Compound  Symmetry  Case  Functional  Result
ordered Ag2SnSTe1.5Se0.5  #1  -  PBEsol  shear sound speed (polycrystalline) 1.490 km/s; elastic Debye temperature θD 164.5 K
Al2InBN4  #111  uniaxially strained by +1.2% along [001]  r²SCAN  ΔE vs. the undeformed cell 0.974 meV atom⁻¹; uniaxial stress σ (positive in tension) 2.731 GPa
NiSrBa2O4  #15  -  r2SCAN+rVV10  formation energy -2.44 eV atom⁻¹
ordered PbSnS0.5Se1.5  #25  uniaxially strained by -1.5% along [010]  r²SCAN  lattice constant a 4.259 angstrom; b-axis lattice constant 5.992 angstrom; c 8.665 angstrom; density ρ 6.914 g/cm3; average nearest-neighbour interatomic distance 2.914 angstrom; d_min(Se–first shell) 2.922 angstrom
LaLi2AgP2  #164  uniaxially strained by -1.5% along [0001]  evGW0@r2SCAN  calculated band gap 0.71 eV
δ-Ni2Al3  -  uniaxially strained by -3% along [11-20]  HSE06  calculated band gap 0.00 eV
VCuRh2  #225  -  PBEsol+SOC  average vF 2.502 10⁵ m/s
Rh4Pt3Ir  #166  at 1.5 gigapascals  r²SCAN  average volume per atom 14.3 Å³ per atom